Simulation summary

## Al2O3 (alumina) (space group P6_3/mmc), at the lattice parameters of Ga2O3
r²SCAN0 results
calculated smallest direct gap: 6.249 eV
experimental value: unstrained Al2O3 (α, R-3c): band gap 8.8 eV (direct)

## Mg5CdS2Se4 (space group P1)
HISS+SOC results
calculated smallest direct gap: 3.790 eV
hole eff. mass (directional harmonic avg.): 0.564 m_e

## AgTl4AlSe8 (space group P-42m), at the lattice parameters of AgIn4AlSe8
CAM-B3LYP results
calculated smallest direct gap: 3.135 eV

## Ga2Y3N5 (space group R3m)
HSE results
calculated smallest direct gap: 2.140 eV

## C2H3AgClN (space group P2_1/m), pressurized to 4.5 GPa
evGW0@PBEsol results
calculated smallest direct gap: 5.201 eV

## Ag2ZnSiO4 (space group Pc), uniaxially strained by -0.5% along [001]
r²SCAN+D3(BJ)-ATM results
calculated smallest direct gap: 1.156 eV

## KNa2VO4 (space group I-42m), pressurized to 2.5 GPa
HSE results
calculated smallest direct gap: 5.577 eV

## Ag2ScBO4 (space group I-4), +3.6% shear strain between [100] and [001]
GGA-PBEsol results
calculated smallest direct gap: 1.334 eV

## LiVTe2 (space group P63/mmc)
HSE results
calculated smallest direct gap: 0.628 eV

## RbKSeS (space group P3m1)
SCAN results
calculated smallest direct gap: 1.717 eV

## HfZrS4 (space group P-3m1)
B3PW91 results
calculated smallest direct gap: 2.759 eV

## AlSiS3 (space group P-31m), at the lattice parameters of InSiS3
DD-RSH-CAM results
calculated smallest direct gap: 3.729 eV

## magnesium aluminate spinel (space group Fd-3m)
HSE12s results
calculated smallest direct gap: 7.607 eV

## MgLu2HfO6 (space group R-3)
DD-RSH-CAM results
calculated smallest direct gap: 7.267 eV

## Cd4HgSeTe4 (space group I-4), uniaxially strained by -1.2% along [110]
rev-vdW-DF2 results
calculated smallest direct gap: 0.148 eV

## LaAgCdAs2 (space group P3m1)
HSEsol results
calculated smallest direct gap: 0.976 eV